Ga2SeS (space group P2/m, No. 10) (-1% [010] uniaxial strain) was studied in DFT (PBEsol), where its a equals 4.569 angstrom, its lattice constant b equals 3.720 angstrom, its cell length c equals 9.905 angstrom, its density equals 4.943 g cm⁻³, its average distance from each atom to its closest neighbor equals 2.393 angstrom and its shortest Ga nearest-neighbour distance equals 2.369 angstrom.